Computed values

Q: What does r2SCAN meta-GGA give for tetragonal Li1 S1 Sr1 (P4/nmm)?
A: The total magnetic moment per atom is 0.0 μ_B/atom.

Q: What does r²SCAN+rVV10 give for HgS (C2/c) (temperature: 300)?
A: The r2SCAN BTE lattice thermal conductivity along c at 300 K is 1.23 W m-1 K-1.

Q: What does HSE06 hybrid DFT give for tetragonal Pd2 Se4 Si1 (I4_1/amd)?
A: The theoretical band gap is 0.0 eV.

Task: estimate the r2SCAN meta-GGA result for HP3-SiS2.
Answer: bulk modulus K 30 GPa